monoclinic Zn-Ga-Al compound ZnGa$_{4}$Al$_{2}$ (P2$_{1}$/m) / r2SCAN / colour CIELAB (L*) 94 / colour CIELAB (a*) 0.00 / colour CIELAB (b*) 0.00 / colour CIELAB (C*) 0.00
tetragonal Mg-Mn-Rh-Cu compound MgMnRhCu (I$\bar{4}$m2) / r2SCAN / largest spin moment within a sphere 3.93 μB